DFT results

formula  symmetry  system  method  remark  result
Co  P6₃/mmc, hexagonal  random distribution of interstitial hydrogen, 6.2 per 100 host sites, ferromagnetic initial configuration  r2SCAN on PBEsol geometries  this functional tends to overestimate metals' moments  average local moment magnitude 1.65 μ_B; highest absolute value of the atom-resolved magnetic moments mi 1.85 μ_B
MoF₃(ads) on Si-terminated MoSi₂(112), tetragonal phase  -  -  rev-vdW-DF2  this method missed its lab check  adsorption energy, with more negative values meaning stronger binding -3.54 eV; formation energy E_f with respect to solid molybdenum and gaseous HF and H₂ -2.03 eV
a-InGaZnO (In:Ga:Zn = 1:1:2)  -  Ga atom (bonded to 4 O; 3.40 Å from the defect) at an O vacancy (charge +2; the missing O was bonded to 1 In and 3 Zn; nearest metals In at 2.1 Å, Zn at 2.3 Å, Zn at 2.5 Å, Zn at 2.8 Å and Ga at 3.4 Å)  r2SCAN meta-GGA  such values missed their lab check; a learned potential made the glass  ⁷¹Ga C_Q -9.4 MHz; asymmetry ηQ of the quadrupole coupling tensor 0.54
α-cristobalite SiO2(101) with 2.4 OSiMe3 and 2.4 OH per nm²  -  etch step (*O)Si(CH3)3 + COF2(g) → (*O)SiF(CH3)2 + CH3(COF)(g) (COF2 replacing CH3), 1.63 nm² cell  r2SCAN+rVV10  this method missed its lab check on barriers; the saddle may be that of another motion  activation energy from the adsorbed state 1.61 eV; relative energy of the transition state, with the separated reactants as zero 1.25 eV; reverse activation barrier relative to the adsorbed products 3.80 eV; overall activation barrier including product desorption (maximum energy increase from any state to a subsequent one) 1.61 eV
Ti(NH)Br adsorbed on TiN(100) exposing both N and Ti atoms  -  -  optB88-vdW//rev-vdW-DF2  the same calculation in rev-vdW-DF2 missed its lab check  formation energy ΔEf with respect to solid titanium and gaseous HBr, NH₃ and H₂ -2.77 eV
(2×1)-reconstructed silicon (100) surface with one chlorine atom bonded to each dimer atom  -  recoil ejection of Cl from the surface, kick 50° from the outward normal at a random open azimuth to the Cl atom, which has 1 Cl-Si bond to the surface and is outermost, 1.18 nm² cell at 0 K, one trajectory after a recoil of 5.899 eV  r2SCAN molecular dynamics  -  spin moment inside the atomic spheres of the chlorine at 16.68 fs 0.00 μ_B; spin moment inside the atomic spheres of the chlorine at 39.2 fs 0.00 μ_B; spin moment inside the atomic spheres of the chlorine at 68.08 fs 0.53 μ_B; spin moment inside the atomic spheres of the chlorine at 99.98 fs 0.55 μ_B; spin moment inside the atomic spheres of the chlorine at 129.4 fs 0.53 μ_B; spin moment inside the atomic spheres of the chlorine at 162.96 fs 0.47 μ_B
CH₃C(O)NCH* → CH₃C(O)NC* + H* on Ru(101̄5)  -  -  optB88-vdW//rev-vdW-DF2  the same calculation in rev-vdW-DF2 missed its lab check  activation energy from the adsorbed reactant 0.49 eV
gaseous SiH2(NEtMe)  -  name: (ethylmethylamido)dihydridosilicon  B2GP-PLYP-D3(BJ)//ωB97X-D3(BJ)  not checked against measurements  IE_v 6.89 eV; IE_ad 6.13 eV; EA_v 0.25 eV; adiabatic electron affinity (AEA) 0.99 eV; vertical detachment energy of the anion 1.82 eV
amorphous Al₂O₃ film surface carrying 7.2 fluorine atoms per nm²  -  reaction Al* + 3 F* + 2 NH3(g) → Al vacancy + AlF3(NH3)2(g) at a top Al atom (originally bonded to 2 O and 2 F), surface area of 1.11 nm² per cell  HSE06-D3(BJ)//r2SCAN+rVV10  not checked against measurements; one patch of a glass that a learned potential made; the surface is metastable, as it has a lower form  overall reaction energy, normalized per atom removed 0.50 eV
amorphous In2O3  -  O atom (bonded to 3 In; 2.52 Å from the defect) at interstitial H (charge -1; as a hydroxyl; nearest metals In at 2.2 Å, In at 2.4 Å, In at 2.5 Å, In at 3.0 Å and In at 3.4 Å)  LAK on r2SCAN geometries  such values missed their lab check; a learned potential made the glass; it may ionize in a larger cell; metals trap two of the electrons, and in HSE06 such forms are almost never as stable as charge +1  electric quadrupole coupling constant C_Q of the O-17 nucleus 3.88 MHz
tetragonal ZrO₂ in P42/nmc with Gd at 12.5% and Ge at 6.25% of the cation sites and O vacancies at 3.12% of the O sites for charge neutrality  -  stress-free, Zr₂₆Gd₄Ge₂O₆₂ SQS supercell, one configuration  r2SCAN meta-GGA  the same calculation in r2SCAN+rVV10 missed its lab check; the tetragonal cell is distorted, and is tetragonal only on average  mean static dielectric constant at fixed strain 32.7; minimum principal static dielectric constant (clamped, constant strain) 27.2; middle principal static relative permittivity at fixed strain 32.9; largest principal static relative permittivity ε^S 38.0
unsupported (110) nanosheet comprising 6 cationic layers of t-ZrO₂ (P42/nmc)  -  indexed in a 3.6 × 3.6 × 5.2 Å basis, double-sided replacement of oxygen with NH, 1 per side per 26 Å² cell  r2SCAN+rVV10  the same calculation in HSE06 missed its lab check; it may have no barrier to the lower form; sensitive to the arrangement of H; only metastable; the k-mesh can miss a band edge  E_vac − E_VBM(bulk) averaged over both surfaces 7.13 eV
layered hexagonal (held flat) Al0.67Sc0.33N with B on 2.08% of the cation sites  -  stress-free, one quasi-random Al31Sc16BN48 cell  HSE06 on r2SCAN+rVV10 geometries  not checked against measurements  energy relative to the wurtzite phase 89.4 meV per formula unit
W–O bond scission in WO₂(OH)-OWO₂OH, a molecular model of WO₃, via acidic hydrolysis with H₃O⁺ in water  -  microsolvated by 3 additional H2O, c(etchant) = 1 mol/L, bond hydrolysis  ωB97M-V/SMD//B3LYP-D4  this method missed its lab check; the change with temperature is unreliable; probably too high, as the hydronium must stay beside the bond; the metal has fewer neighbors than in many solids, so may react far more easily than its film; the metal may hold too few waters; ωB97M-V's barriers on metals are below measured ones; forms with a further bridge, which can be much lower, were left out  maximum Gibbs energy rise from the reactants or any minimum to a later transition state at 80 °C 59.9 kJ/mol; log10 of the per-bond transition state theory rate in s⁻¹ at 80 °C in 1 M etchant 4.0; maximum Gibbs energy rise from the reactants or any minimum to a later transition state at 160 °C 78.6 kJ/mol; log10 of the per-bond transition state theory rate in s⁻¹ at 160 °C in 1 M etchant 3.5
loss of NH₂ from SeCl(NH₂) to give SeCl in the gas phase  -  -  B2GP-PLYP-D3(BJ)//ωB97X-D3(BJ)  not checked against measurements  bond dissociation energy at 0 K 2.55 eV
β-Ga2O3  C2/m  In on Ga's site next to interstitial Ga, charge +1, on the Ga site with 6 O at 1.94 to 2.07 Å, atom: O with 3 Ga at 1.86 to 2.04 Å and 1 In at 2.20 Å, 2.0 Å from the defect  r2SCAN ΔSCF  such values missed their lab check  O 1s binding energy shift with respect to the corresponding site in the pristine bulk 0.15 eV; O 1s binding energy minus its site-averaged value in the defect-free lattice 0.25 eV; initial-state component of the oxygen 1s XPS chemical shift, referenced to the same crystallographic site in the defect-free host 0.36 eV; ΔEB(O 1s) due to final-state effects (vs. the same site in the pristine host) -0.21 eV